hexagonal Ca2VIr3 (space group No. 194), (10-10) facet, 4.7 Å film | HSE06 (remark: doubtful: it includes the strain energy of another functional's geometry) | surface energy 1.55 J/m2
tetragonal Cu3In (space group No. 139), (100) facet, 9.5 Å film | r²SCAN | surface energy 1.30 J/m2
rhombohedral Co2Cu3Al2 (space group No. 160), (11-20) facet, 6.5 Å film | PBEsol | surface energy 1.63 J/m2
monoclinic Mn3Co2 (space group No. 15), (001) facet, 8.7 Å film | LDA (remark: doubtful: it includes the strain energy of another functional's geometry) | surface energy 4.72 J/m2